Simulation summary

1. Be2ScF7 in C2/m: DFT-r2SCAN net spin moment 0.00 μ_B/atom
2. TeSe₂ in C2: r²SCAN+D3 volume 29.0 Å³ per atom
3. VNbRb₂H₆ in P-3m1: r²SCAN+rVV10 mass density 3.19 g cm⁻³, E_hull (compound itself excluded from the hull) 89 meV per atom, cohesive energy per atom 2.96 eV per atom
4. CrLi₄O₄ in Cmcm: DFT-r2SCAN (remark: the magnetic order is undecided) net spin moment 0.00 μ_B/atom
5. Nb2MoAu in Ama2: DFT-r2SCAN volume 17.1 Å³ per atom
6. InPt₄Sc₂Lu in R3m: DFT-r2SCAN compression modulus 139 GPa
7. aluminum arsenide: DFT-r2SCAN mass density 3.70 g cm⁻³, E_hull (compound itself excluded from the hull) -626 meV per atom, cohesive energy per atom 3.86 eV per atom; vs experiment: density = 3.76 g/cm³ (zincblende), cohesive energy = 178 kcal/mol
8. NbLi₆PS₈ in Pm: DFT-r2SCAN E_f -1.21 eV per atom
9. Bi₂PbO₄Cl in P4/mmm: HSE06+D3 E_f -1.07 eV per atom
10. Fe₂Rb₃Br₂Cl₇ in C2/m, transition: Néel: r²SCAN+U+rVV10 fit to orders paramagnetic Curie temperature θ_p by total-energy mapping of magnetic orders -427 K, magnon band width W_mag (fit to spin configurations) 33 meV, magnon velocity from energy mapping 14.9 km/s
11. Na3NiO3 in C2/m: DFT-r2SCAN mass density 3.17 g cm⁻³, E_hull (compound itself excluded from the hull) 30 meV per atom, cohesive energy per atom 3.70 eV per atom
12. PtSBr in C2/m: DFT-HSE06 theoretical direct gap E_g^dir 2.31 eV